Simulation summary

HSE06 on r²SCAN geometries predicts that an In atom (bonded to 5 O; 3.60 Å from the defect) at an O vacancy (charge +2; the missing O was bonded to 3 Ga; nearest metals Ga at 1.7 Å, Ga at 2.3 Å, Ga at 2.3 Å, Ga at 3.4 Å and Ga at 3.6 Å) in amorphous In-Ga-Zn oxide (In:Ga:Zn = 1:4:1) (remark: such values missed their lab check, which had only other elements; a learned potential made the glass; the sign means little, as η is near 1) has a ¹¹⁵In quadrupolar coupling constant C_Q of -205 MHz.
LAK on r²SCAN geometries gives an In atom (bonded to 6 O; 2.94 Å from the defect) at an O vacancy (charge 0; the missing O was bonded to 1 In and 2 Ga; nearest metals Ga at 1.5 Å, Ga at 1.8 Å, In at 2.9 Å, In at 2.9 Å and Zn at 3.2 Å) in amorphous In-Ga-Zn oxide (In:Ga:Zn = 1:2:1) (remark: such values missed their lab check, which had only other elements; a learned potential made the glass) a ¹¹⁵In quadrupolar coupling constant C_Q of 203 MHz.
r²SCAN gives an In atom (bonded to 5 O; to 6 O without the defect; 2.54 Å from the defect) at an O vacancy (charge +2; the missing O was bonded to 1 In and 3 Zn; nearest metals Zn at 1.9 Å, Zn at 2.1 Å, In at 2.5 Å, Zn at 2.6 Å and Zn at 3.1 Å) in amorphous 2:1:3 indium-gallium-zinc oxide (remark: such values missed their lab check, which had only other elements; a learned potential made the glass) a ¹¹⁵In quadrupolar coupling constant C_Q of -90 MHz and a quadrupolar asymmetry of 0.34.
HSE06 on r²SCAN geometries gives an In atom (bonded to 5 O at 2.05 to 2.17 Å) in amorphous In-Ga-Zn oxide (In:Ga:Zn = 5:1:6) (defect-free, quenched sample 5) (remark: such values missed their lab check, which had only other elements; a learned potential made the glass) a ¹¹⁵In quadrupolar coupling constant C_Q of 218 MHz.
r²SCAN gives an In atom (bonded to 5 O at 2.03 to 2.35 Å) (the higher in coupling of 2 such) in amorphous 3:1:1 indium-gallium-zinc oxide (defect-free, quenched sample 7) (remark: such values missed their lab check, which had only other elements; a learned potential made the glass) a ¹¹⁵In quadrupolar coupling constant C_Q of 274 MHz and a quadrupolar asymmetry of 0.88.
HSE06 on r²SCAN geometries gives an In atom (bonded to 6 O at 2.09 to 2.52 Å) in amorphous 1:1:4 indium-gallium-zinc oxide (defect-free, quenched sample 6) (remark: such values missed their lab check, which had only other elements; a learned potential made the glass; the sign means little, as η is near 1) a ¹¹⁵In quadrupolar coupling constant C_Q of 265 MHz.
HSE06 on r²SCAN geometries gives an In atom (bonded to 5 O at 2.08 to 2.13 Å) in amorphous In-Ga oxide (In:Ga = 1:5) (defect-free, quenched sample 7) (remark: such values missed their lab check, which had only other elements; a learned potential made the glass) a ¹¹⁵In quadrupolar coupling constant C_Q of 169 MHz.
r²SCAN gives an In atom (bonded to 5 O and 1 H; to 5 O without the defect; 1.98 Å from the defect) at an O vacancy holding one H (charge -1; as H on metal; the missing O was bonded to 1 In, 1 Ga and 1 Zn; nearest metals Ga at 1.5 Å, In at 1.8 Å, Zn at 2.1 Å, In at 3.6 Å and In at 3.6 Å) in amorphous 2:1:1 indium-gallium-zinc oxide (remark: such values missed their lab check, which had only other elements; a learned potential made the glass; it may ionize in a larger cell; metals trap two of the electrons, and in HSE06 such forms are almost never as stable as charge +1) a ¹¹⁵In quadrupolar coupling constant C_Q of 212 MHz and a quadrupolar asymmetry of 0.47.
LAK on r²SCAN geometries gives an In atom (bonded to 5 O; 2.99 Å from the defect) at interstitial H (charge -1; as a hydroxyl; nearest metals Zn at 2.4 Å, Zn at 2.9 Å, In at 2.9 Å, Zn at 2.9 Å and In at 3.0 Å) in a-InZnO (In:Zn = 1:3) (remark: such values missed their lab check, which had only other elements; a learned potential made the glass; it may ionize in a larger cell; metals trap two of the electrons, and in HSE06 such forms are almost never as stable as charge +1; includes a lasting rearrangement of the glass) a ¹¹⁵In quadrupolar coupling constant C_Q of -179 MHz.
LAK on r²SCAN geometries gives an In atom (bonded to 6 O; 3.51 Å from the defect) at an O vacancy holding one H (charge +1; as H on metal; the missing O was bonded to 1 Ga and 3 Zn; nearest metals Ga at 1.8 Å, Zn at 2.1 Å, Zn at 2.4 Å, Zn at 2.5 Å and In at 3.2 Å) in amorphous 3:2:1 indium-gallium-zinc oxide (remark: such values missed their lab check, which had only other elements; a learned potential made the glass) a ¹¹⁵In quadrupolar coupling constant C_Q of 181 MHz.
r²SCAN gives an In atom (bonded to 6 O; 3.75 Å from the defect) at interstitial H (charge -1; as H on metal; nearest metals Ga at 1.7 Å, In at 1.8 Å, Ga at 2.7 Å, In at 3.1 Å and Ga at 3.3 Å) in amorphous In-Ga oxide (In:Ga = 1:1) (remark: such values missed their lab check, which had only other elements; a learned potential made the glass; usually not the lowest form at this charge; includes a lasting rearrangement of the glass) a ¹¹⁵In quadrupolar coupling constant C_Q of -143 MHz and a quadrupolar asymmetry of 0.43.
LAK on r²SCAN geometries predicts that an In atom (bonded to 6 O; 3.94 Å from the defect) at an O vacancy (charge +2; the missing O was bonded to 3 In; nearest metals In at 2.2 Å, In at 2.4 Å, In at 2.6 Å, In at 3.0 Å and In at 3.4 Å) in In<sub>2</sub>O<sub>3</sub> (amorphous) (remark: such values missed their lab check, which had only other elements; a learned potential made the glass) has a ¹¹⁵In quadrupolar coupling constant C_Q of -189 MHz.